{"formula": "Cu_Ga with added H near the a-Al2O3/a-InGaZnO4 interface", "case": "1.9 Å into the amorphous InGaZnO4 from interface 1", "xc": "r2SCAN", "remark": "one site in one model; includes a wider rearrangement of the stack; its depth differs with its charge; not checked against measurements", "binding energy (positive if bound) relative to interstitial H 4.7 Å into the amorphous InGaZnO4 (Fermi level at the VBM of amorphous InGaZnO4) [eV]": -0.90}
{"formula": "third intermediate in the aqueous oxidation of the Ga-P bond of Ga(OH)2(H2O)-PH2 (a cluster model of GaP) by Cl2", "case": "3 further explicit waters, etchant at 1 mol/L, multistep oxidation; at this point: with the bond whole and a new group other than water on the metal after the oxidant has split", "xc": "ωB97M-V/SMD//B3LYP-D4", "Ga-P Wiberg bond order (bond to the leaving group)": 0.56, "intrinsic atomic orbital charge on the central Ga [e]": 1.09, "intrinsic atomic orbital charge on the leaving P [e]": 0.50, "Ga-Cl Wiberg bond order (new bond)": 0.52}